| crystal | case | functional | remark | segregation energy from the film's middle (negative if favorable) [eV per N] |
|---|---|---|---|---|
| a free-standing (001) film of 6 cation layers cut from antipolar orthorhombic (Pbca) ZrO2 | indexed on a 10.1 × 5.3 × 5.1 Å cell, bare, doped with 2 N for O and 1 O vacancy per 53 Å² cell, dopants in the second cation layer | LDA on r2SCAN+rVV10 geometries | the same calculation in r2SCAN+rVV10 missed its lab check; includes a lasting rearrangement of the host; includes a move of the O vacancy to the surface; the doped film is only metastable with the dopants in the middle; includes a rearrangement of a face with the dopants in the middle | -0.481 |